Calculated properties

Sr2MnReO6 (R-3); r2SCAN+U; largest local moment 4.13 Bohr magnetons; saturation magnetization 0.37 T; absolute DOS spin polarization at E_F 100 %; FM stabilisation energy against the most favourable competing order 56 meV per magnetic atom [lab value: Sr2MnReO6 (double perovskite, P21/c): saturation moment per atom 0.28 μB (4.2 K, at 5 T)]
V6PdHg (Pm-3); r²SCAN; largest local moment 1.13 Bohr magnetons; saturation magnetization 0.00 T; absolute DOS spin polarization at E_F 0.0 %; FM stabilisation energy against the most favourable competing order -43 meV per magnetic atom